DFT results

With ωB97X-D3(BJ), we obtain for the reactant complex of the gas-phase reaction CH3C(O)OH + Si(OCH3)(OSiH3)3 → CH3OH + Si(OSiH3)3(OC(O)(CH3)) (singlet; second reactant: a molecular model of a methoxy group; surface modeled: silica) an entropy at 298 K and 1 bar relative to the separated reactants of -194.0 J/(mol K) and a total Hirshfeld charge on the first reactant's atoms of 0.03 e.